{"formula": "Cr4Ga2Pd4Si5", "sg": "I4/mmm, no. 139", "xc": "PBE", "largest on-site spin moment [μB]": 2.630}